| Crystal | Symmetry | Case | Method | Remark | E$_{b}$ (> 0 is attractive) for Fermi level at the host's own trapped hole's level [eV] |
|---|---|---|---|---|---|
| monoclinic HfO2 | P21/c | S on O's site next to Ti on Hf's site | hybrid DFT (HSE06) | S_O–Ti_Hf(+6) may not be converged; the host may rearrange around S_O–Ti_Hf(+6); S_O(+8) may not be converged | 0.32 |